Formula & Symmetry & Functional & E_form [eV/atom] \\
\hline
AlAuTe2 & Cc, No. 9 & r2SCAN+rVV10 & -0.3 \\